Calculated properties

Compound & System & Method & Remark & Average Born effective charge of Li along the a axis [e] & bb component of the Born effective charge tensor averaged over Li sites [e] & Mean cc component of the Born effective charge tensor of Li [e] & Average Born effective charge of Hf along the a axis [e] & bb component of the Born effective charge tensor averaged over Hf sites [e] & Mean cc component of the Born effective charge tensor of Hf [e] \\
\hline
perovskite SrHfO3:La,Li (1 La_Sr + 1 Li_Sr per 8 f.u.) & lowest-energy configuration found, zero stress, space group Pm, pseudocubic axes with a ≤ b ≤ c & PBEsol on r2SCAN+rVV10 geometries & not checked against measurements & 1.25 & 1.07 & 1.18 & 5.69 & 5.59 & 5.66 \\